Compound & Symmetry & System & Theory & Calculated band gap [eV] \\
\hline
Nb$_{6}$MnMg & Pm$\bar{3}$ & uniaxial strain ∥ [111]: -2.4%, transverse dimensions constant & PBEsol & 0.0 \\
Ba$_{2}$Y$_{2}$S$_{5}$ & Ima2 & - & HSE06 & 2.9 \\
Ba$_{5}$Hf$_{4}$O$_{13}$ & I4/mmm & - & HSE06 & 5.1 \\
LaV2B2 & I4/mmm & - & r²SCAN & 0.0 \\
ZrPd5In & P4/mmm & - & HSE06 & 0.0 \\
C$_{10}$H$_{8}$BI$_{2}$N$_{2}$ & P$\bar{1}$ & - & HSE06+D3(BJ) & 0.0 \\
CaC2-type BaO$_{2}$ & - & - & LDA & 1.9 \\
Mg3Hg2S4Se & I-4m2 & - & HSE06 & 1.6 \\